Crystal & Symmetry & System & Method & Remark & Result \\
\hline
NiGa5 intermetallic & No. 140 & neutral Ni vacancy, Ni-rich & r2SCAN & - & ΔEf 1.77 eV \\
BaSe3 (barium triselenide) & No. 113 & P incorporated on the Se sublattice, Wyck. 2c, x/a = 0, y/b = 0.5, z/c = 0.17 & r2SCAN+rVV10 with HSE06 band edges & - & full width at half maximum of the emission band at 300 K for electron capture at charge 0 0.34 eV \\
Ba9Ge4O(001) surface & No. 87 & Ba9Ge4O termination above Ba9Ge4O, from the bulk band edges & HSE06 & - & electron affinity 2.18 eV \\
Cu3PSSe3 & No. 8 & S vacancy, growth conditions giving the lowest defect formation energy & r2SCAN with HSE06 band edges & further charges may be stable & defect formation energy E^f for a mid-gap Fermi level 1.22 eV \\